PdAu3In (C2/c), Cd substituting for In, 1 in 6 by r2SCAN => unit-cell parameter a 4.084 Å, b 21.45 Å, lattice constant c 3.989 Å, average of the 12 shortest interatomic distances from the doping site 2.914 Å, volume change per atom -0.203 %
Y6PAs5 (C2/m) by r2SCAN => unit-cell parameter a 7.104 Å, b 12.31 Å, lattice constant c 7.103 Å
Pu-Ni-Ga compound PuNiGa (#157) by PBEsol (remark: not the ground state) => unit-cell parameter a 6.605 Å, lattice constant c 3.990 Å
ordered In0.6Al0.4P0.8Sb0.2 (#160) by HSE06 => unit-cell parameter a 4.148 Å, lattice constant c 50.91 Å, mass density 4.229 g/cc, average nearest-neighbour interatomic distance 2.503 Å, smallest interatomic separation 2.359 Å
C1 Ge1 Si3 (#166) by r2SCAN => unit-cell parameter a 3.623 Å, lattice constant c 45.23 Å, mass density 3.272 g/cc, average nearest-neighbour interatomic distance 2.112 Å, smallest interatomic separation 1.538 Å
zirconium nickel germanide (ZrNi6Ge6) (#162) by PBEsol => unit-cell parameter a 5.045 Å, lattice constant c 7.737 Å
vanadium ruthenium nickel silicide (V3RuNi3Si5) (#160), Cr_V (site 2 of 3), 1 out of 9 by r2SCAN => unit-cell parameter a 3.828 Å, lattice constant c 39.55 Å, average of the 10 shortest interatomic distances from the doping site 2.630 Å, volume change per atom 0.097 %
Pt-Pd-Cu compound PtPd4Cu4 (#139) by r2SCAN => unit-cell parameter a 8.090 Å, lattice constant c 3.732 Å
tungsten phosphide (W2P3) (#12), Se_P (site 1 of 3), 1 out of 18 by r2SCAN => unit-cell parameter a 12.83 Å, b 3.227 Å, lattice constant c 9.274 Å, average of the 4 shortest interatomic distances from the doping site 2.500 Å, volume change per atom 1.253 %
indium gallium aluminum phosphide (InGaAlP3) (#4) by r2SCAN => unit-cell parameter a 3.950 Å, b 6.516 Å, lattice constant c 10.46 Å
Zr2Zn3Al3 (Pmmm) by r2SCAN => unit-cell parameter a 4.051 Å, b 4.075 Å, lattice constant c 8.054 Å
MgSc4In3 (Pmma) by r2SCAN => unit-cell parameter a 10.27 Å, b 6.531 Å, lattice constant c 5.327 Å